First-principles data

When Cs2NaLiGe2F12 in C2, No. 5 is calculated with optB88-vdW (remark: doubtful: it includes the strain energy of another functional's geometry), the formation energy is -2.9 eV per atom.
We ran PET-OMat-S (machine-learned potential) on Co3Pd in I4/mmm, No. 139 and found that its formation energy is 0.1 eV per atom.
When ZrSn3Se8 in P2/m is calculated with r²SCAN+D3(BJ), the formation energy is -0.7 eV per atom.
We ran MS1 on MgMoN2 in P6_3/mmc, No. 194 (remark: doubtful: it includes the strain energy of another functional's geometry) and found that its formation energy is -0.9 eV per atom.
We ran rMS-RPBEl on HfNb2B4 in Immm (remark: doubtful: it includes the strain energy of another functional's geometry) and found that its formation energy is -0.9 eV per atom.
We ran r2SCAN on CdBeHg2Te4 in I-42m, No. 121 and found that its formation energy is -0.3 eV per atom.
When Mg4YCu2 in R-3m, No. 166 is calculated with r2SCAN, the formation energy is -0.1 eV per atom.
We ran PBEsol on GeSiN2O in Cc, No. 9 and found that its formation energy is -1.1 eV per atom.